[DFT (r2SCAN)] amorphous Ga-Zn-O with Ga:Zn = 5:1, Ga atom (bonded to 5 O; 3.61 Å from the defect) at an O vacancy holding one H (charge -1; as H on metal; the missing O was bonded to 2 Ga and 2 Zn; nearest metals Zn at 1.6 Å, Ga at 1.8 Å, Ga at 2.1 Å, Zn at 2.2 Å and Ga at 3.2 Å) (remark: not checked against measurements; a learned potential made the glass; metals trap two of the electrons; without the cell's charged background, about 0.2 eV higher per unit of positive charge; with the core hole its sign may differ): initial-state Ga 1s binding-energy shift (relative to its element's mean in the defect-free film) = -0.50 eV, initial-state Ga 1s binding-energy shift (relative to the same atom without the defect) = -0.11 eV
[DFT (r2SCAN)] amorphous In-Ga-O with In:Ga = 1:5, Ga atom (bonded to 4 O; 3.10 Å from the defect) at an O vacancy (charge +2; the missing O was bonded to 2 In and 2 Ga; nearest metals Ga at 1.7 Å, Ga at 2.2 Å, In at 2.5 Å, In at 2.9 Å and Ga at 3.1 Å) (remark: not checked against measurements; a learned potential made the glass; includes a lasting rearrangement of the glass; without the cell's charged background, about 0.2 eV higher per unit of positive charge; with the core hole its sign may differ): initial-state Ga 1s binding-energy shift (relative to its element's mean in the defect-free film) = 0.27 eV, initial-state Ga 1s binding-energy shift (relative to the same atom without the defect) = 0.20 eV
[DFT (r2SCAN)] amorphous Ga-Zn-O with Ga:Zn = 1:1, Ga atom (bonded to 4 O; 3.49 Å from the defect) at an O vacancy holding one H (charge +1; as H on metal; the missing O was bonded to 2 Ga and 1 Zn; nearest metals Ga at 1.6 Å, Ga at 2.0 Å, Zn at 2.5 Å, Zn at 3.1 Å and Zn at 3.3 Å) (remark: not checked against measurements; a learned potential made the glass; without the cell's charged background, about 0.2 eV higher per unit of positive charge; with the core hole its sign may differ): initial-state Ga 1s binding-energy shift (relative to its element's mean in the defect-free film) = 0.33 eV, initial-state Ga 1s binding-energy shift (relative to the same atom without the defect) = 0.62 eV
[DFT (r2SCAN)] amorphous indium gallium zinc oxide with an atomic ratio of In:Ga:Zn = 1:3:6, Ga atom (bonded to 4 O; 4.00 Å from the defect) at an O vacancy with one H 2.5 Å away (charge -1; as H on metal; the missing O was bonded to 1 Ga and 2 Zn; the metals nearest to the vacant site are Zn at 1.3 Å, Ga at 1.7 Å, Ga at 2.8 Å, Zn at 2.9 Å and Zn at 3.4 Å) (remark: not checked against measurements; a learned potential made the glass; metals trap two of the electrons, and in HSE06 such forms are almost never as stable as charge +1; without the cell's charged background, about 0.2 eV higher per unit of positive charge; with the core hole its sign may differ): initial-state Ga 1s binding-energy shift (relative to its element's mean in the defect-free film) = -0.46 eV, initial-state Ga 1s binding-energy shift (relative to the same atom without the defect) = -0.56 eV